Compound, Symmetry, Theory, Electron band mass [m0]
SbGaTe₃, "P2₁/m, no. 11", HLE17, 0.15